With WC, we obtain for the ordered Sn0.5Ge0.25Si0.25 (010) surface in P21/m, monoclinic (H-terminated 4.3 Å slab) an electron affinity of 3.01 eV.
With r2SCAN meta-GGA, we obtain for the double perovskite NaBa2O6I (110) surface (slab thickness = 11.7 Å) an electron affinity of 2.92 eV.
Calculations on a two-dimensional crystal of InSiTe3 with DFT (PBEsol) yield an electron affinity of 4.35 eV.
Calculations on the (100) surface plane of Cu2GeS3 (copper germanium sulfide) in Cmc21, orthorhombic (slab thickness = 11.0 Å) with DFT (PBEsol) yield an electron affinity of 4.24 eV.
With DFT-LDA, we obtain for the TlO4Br (001) surface in Pnma, orthorhombic (slab thickness = 11.4 Å) an electron affinity of 4.65 eV.
With r2SCAN meta-GGA, we obtain for the YZnAsO (11-20) surface in R-3m, rhombohedral (slab thickness = 9.8 Å) an electron affinity of 2.84 eV.
With SG4, we obtain for the LaRu2AlO6 (110) surface in Pmn21, orthorhombic (slab thickness = 8.9 Å) an electron affinity of 3.77 eV.
Calculations on the Sr2CrN3 (001) surface in P-1, triclinic (slab thickness = 18.1 Å) with DFT-LDA yield an electron affinity of 2.75 eV.